Simulation summary

| Crystal | Space group | System | observed | Theory | Remark | Result |
|---|---|---|---|---|---|---|
| orthorhombic TiTa2Si6 | C222 | (001) facet | - | DFT (r2SCAN) | on the TaSi2 side of (001), next to Si and Ta | adsorption energy ΔE_ads of H2 dissociated into neighboring fragments, calculated with r2SCAN -0.60 eV |
| monoclinic Na2B5C2N3 | C2/c | neutral nitrogen monovacancy (VN) | - | DFT (r2SCAN) | - | vacancy-induced Δμ_tot 1 Bohr magnetons |
| tetragonal Sr2ZnN2 | I4/mmm | - | - | r2SCAN+rVV10 | - | density 4.76 g/cm³; formation energy with respect to competing phases -146 meV/atom; cohesive energy 3.80 eV atom⁻¹ |
| Mg2Ni3Pt | R-3m | (11-20) surface | - | DFT (r2SCAN) | - | surface energy σ 1.78 J m-2 |
| CaBiN | Pbcm | - | - | r2SCAN+rVV10 | - | volume 21.0 Å³/atom |
| tetragonal LiCaZnAlO4 | I-4 | - | - | DFT (r2SCAN) | - | rigidity modulus 43 GPa; elastic modulus 112 GPa |
| rhombohedral Hf4Ge4H | R3m | - | - | DFT (r2SCAN) | - | density 10.37 g/cm³; cohesive energy 5.32 eV atom⁻¹; DOS at the Fermi level 0.303 per eV per atom |
| orthorhombic LaBiIn2S6 | Pmn2_1 | - | - | r2SCAN+rVV10 | - | computed E_g 1.86 eV |
| hexagonal Y7Pt3 | P6_3mc | - | band gap 0 eV (D10_2, a metal, no gap) | DFT (r2SCAN) | - | computed E_g 0.00 eV |
| Cu2HgGeTe2Se2 | C2 | (100) surface | - | r2SCAN+rVV10 | - | surface energy σ 0.44 J m-2 |
| orthorhombic TmZrGa4 | Imm2 | (112) facet | - | DFT (r2SCAN) | - | surface energy σ 1.24 J m-2 |
| LiHf2N3 | Immm | (001) surface | - | DFT (r2SCAN) | - | surface energy σ 1.36 J m-2 |
| tetragonal CuAu3Al2 | P4mm | - | - | DFT (r2SCAN) | - | enthalpy of formation -0.30 eV atom⁻¹ |
| La2MgNiO6 | R-3 | - | - | r2SCAN+U | - | enthalpy of formation -2.83 eV atom⁻¹ |
| triclinic Cu11Hg6CdSn5BTe24 | P1 | - | - | HSEsol | - | net magnetic moment μ 0.00 μB per atom |
| LiAs3O8 | P2/c | - | - | r2SCAN+rVV10 | - | net magnetic moment μ 0.00 μB per atom |